First-principles data

* Ta13W3 (111) surface (Amm2): r2SCAN surface energy 2.74 J/m2
* Ce6PaO12 (21-31) surface (R-3): r2SCAN surface energy 0.90 J/m2
* Gd6FeBi2 (21-30) surface (P-62m): r2SCAN surface energy 0.90 J/m2
* Hf2Sb3Te (20-1) surface (Cm): r2SCAN+rVV10 surface energy 0.77 J/m2
* Pt5GaP (111) surface (P4/mmm): r2SCAN surface energy 1.58 J/m2
* Ga4SnSb2Te (102) surface (I-4): r2SCAN+rVV10 surface energy 0.66 J/m2
* Pm3Er (20-21) surface (P63/mmc): PBEsol surface energy 1.00 J/m2
* Sb2AsTe (R-3m), (10-14) surface: r2SCAN+rVV10 surface energy 0.36 J/m2
* Zr2TaC2 (11-1) surface (C2/c): r2SCAN surface energy 2.36 J/m2
* Ca3Au (010) surface (Pnma): r2SCAN+rVV10 surface energy 0.61 J/m2
* normal spinel MgIn2S4 (310) surface: r2SCAN surface energy 0.58 J/m2
* InSnBr3 (20-25) surface (R3c): r2SCAN+rVV10 surface energy 0.17 J/m2
* Ca2PbGe2 (P4/mbm), (211) surface: r2SCAN surface energy 0.67 J/m2
* Mn6FeRh (221) surface (P4/mmm): r2SCAN surface energy 2.15 J/m2
* hexagonal Laves phase MgIr2 (20-21) surface: r2SCAN surface energy 2.07 J/m2
* Ca2GeS4 (Pnma), (010) surface: r2SCAN surface energy 0.65 J/m2
* Sc2Nb3Ge3 (Amm2), (010) surface: r2SCAN surface energy 1.81 J/m2
* Zr3InC4 (Pm-3m), (100) surface: r2SCAN surface energy 1.36 J/m2
* CuGa3P2Se2 (112) surface (Fmm2): r2SCAN surface energy 0.68 J/m2
* MnSiO3 (C2/c), (22-1) surface: r2SCAN+U (remark: perhaps lowered by a distortion) surface energy 1.14 J/m2
* SrLaMgTaO6 (010) surface (Pc): r2SCAN+rVV10 surface energy 1.59 J/m2
* LiSrN (001) surface (P42/mmc): r2SCAN+rVV10 surface energy 0.99 J/m2
* MgAl2Si2 (10-11) surface (P-3m1): r2SCAN surface energy 0.71 J/m2
* Cs2Zn3S4 (010) surface (Ibam): r2SCAN surface energy 0.33 J/m2
* TaTe5 (021) surface (Cmcm): r2SCAN+rVV10 (remark: perhaps lowered by a distortion) surface energy 0.22 J/m2
* Mg2HgZnS4 (110) surface (I-42m): r2SCAN+rVV10 surface energy 0.64 J/m2
* Hf2CuGe4 (Cmcm), (111) surface: r2SCAN surface energy 1.52 J/m2
* Sr5Zn6 (010) surface (Cmmm): r2SCAN surface energy 0.37 J/m2
* BiMgO3 (100) surface (P21/c): r2SCAN (remark: perhaps lowered by a distortion) surface energy 0.70 J/m2
* orthorhombic HCl (221) surface: r2SCAN+rVV10 surface energy 0.14 J/m2
* monoclinic ZnAs2 (120) surface: r2SCAN (remark: perhaps lowered by a distortion) surface energy 0.57 J/m2
* ErMn2Si2 (116) surface (I4/mmm): r2SCAN surface energy 1.78 J/m2